crystal & space group & method & magnetic moment per atom [μ_B/atom] \\
\hline
Ti2Ni-type Hf$_2$Rh & - & DFT-r2SCAN & 0.00 \\
NbPt$_6$Ga & P4/mmm, #123 & DFT-r2SCAN & 0.00 \\
Ti$_6$Fe$_7$Al$_{16}$ & Fm$\bar{3}$m, #225 & DFT-r2SCAN & 0.12 \\
FePd6Bi & Fm-3m & DFT-r2SCAN & 0.00 \\
Ag2TiO3 & C2/c & r²SCAN+rVV10 & 0.00 \\
Sc4ZnS2 & Cmcm & DFT-r2SCAN & 0.00 \\
Ba2Sb2O7 & Imma & DFT-r2SCAN & 0.00 \\
SrCu$_6$As$_4$ & P$\bar{6}$m2, #187 & DFT-r2SCAN & 0.00 \\